monoclinic SrHfTa2O8 (space group Cm, No. 8), biaxial ε_∥ = +1.5%, (001) plane by DFT-PBE (remark: doubtful) → orientationally averaged effective hole mass (harmonic average) 3.594 m_0